Calculated properties

compound, case, theory, remark, result
clean Al(111) surface, "band of the antisymmetric C-H stretch of CH3 bonded to C (4 modes per cell) at the reacting site after the step Ru(dmbd)(CO)3 → Ru(dmbd)(CO)2* + CO* (dmbd = 2,3-dimethylbutadiene), A_cell = 1.1 nm²", r2SCAN+rVV10, not checked against measurements; the product may have lower forms, infrared band strength per cell for out-of-plane polarisation 5.2 km/mol
"selenium-substituted Zn0.67Mg0.33O in the layered hexagonal structure held planar, with 4.17% of anion sites occupied by Se", "cell and ions relaxed to zero stress, single Zn32Mg16O46Se2 SQS cell", HSE06 on r2SCAN+rVV10 geometries, not checked against measurements, relative energy with respect to the wurtzite phase 98.8 meV per formula unit
heavily doped InGaZnO4 (R3m) in which 1.4×10²¹ lutetium atoms per cm³ replace 11.1% of the zinc atoms, "layered Ga/Zn ordering, periodically repeated neutral impurities, r2SCAN lattice of the pure host crystal, spin-orbit coupling not included", LAK on r2SCAN geometries, not checked against measurements, "VBM shift upon doping, with host-core alignment -0.175 eV; valence-band-edge spectral weight after doping 80 %; VBM weight on Lu 0.7 %; CBM shift upon doping, with host-core alignment 0.005 eV; spectral weight PKm(k) of the conduction band edge state 99 %; CBM weight on Lu 1.5 %"
a-In–Ga–Zn–O with cation ratio In:Ga:Zn = 3:1:1, "In atom (bonded to 5 O; 2.70 Å from the defect) at interstitial H (charge +1; as a hydroxyl; nearest metals In at 2.6 Å, Ga at 2.7 Å, In at 2.7 Å, In at 2.8 Å and In at 2.8 Å)", DFT-r2SCAN, "such values missed their lab check, which had only other elements; a learned potential made the glass", nuclear quadrupole interaction constant C_Q(¹¹⁵In) 204 MHz; asymmetry ηQ of the quadrupole coupling tensor 0.31